With MS-PBEl, we obtain for a neutral missing nickel atom (site 1 of 2) in AgNiSO4F in P-1 (32-atom cell, from the pure elements) (remark: doubtful: it includes the strain energy of another functional's geometry) a defect formation energy of 3.16 eV. With GGA-PBEsol, we obtain for a neutral missing zinc atom in Zn2Si3O8 in C2/m (26-atom cell, from the pure elements) a defect formation energy of 4.82 eV. Calculations on a neutral missing boron atom in YNi5B2 in Immm (32-atom cell, from the pure elements) with SOGGA11 (remark: doubtful: it includes the strain energy of another functional's geometry) yield a defect formation energy of 1.28 eV. With HSE, we obtain for a neutral Ti vacancy in Ti2WMoTe8 in P-6m2 (48-atom cell, from the pure elements) (remark: doubtful: it includes the strain energy of another functional's geometry) a defect formation energy of 3.18 eV. With r²SCAN, we obtain for a neutral missing hafnium atom in Hf2CoAl3 in P6_3/mmc (36-atom cell, from the pure elements) (remark: doubtful) a defect formation energy of 3.01 eV. With PBEsol+D3, we obtain for a neutral missing barium atom in Ba2PI in R-3m (28-atom cell, from the pure elements) (remark: doubtful: it includes the strain energy of another functional's geometry) a defect formation energy of 4.87 eV. Calculations on a neutral missing phosphorus atom (site 2 of 4) in CdAl4P4Se in R3m (40-atom cell, from the pure elements) with WC (remark: doubtful: it includes the strain energy of another functional's geometry) yield a defect formation energy of 4.02 eV. Calculations on a neutral missing zinc atom (site 4 of 4) in LaAg4Zn8 in C2/m (26-atom cell, from the pure elements) with vdW-DF-cx (remark: doubtful: it includes the strain energy of another functional's geometry) yield a defect formation energy of 0.74 eV.